{"compound": "Ge(100)-(2×1):F with one F per dimer atom", "system": "etch step (*Ge)2(*GeF)GeF + H2O(g) + H2O(g) → (*Ge)2(*GeF)Ge(OH) + HF(g) + H2O(g) (H2O replacing F, with a second H2O as the proton's relay), 1.28 nm² cell", "method": "r2SCAN+rVV10", "bond length d_Ge–O in the product for the bond formed in the reaction [angstrom]": 1.77}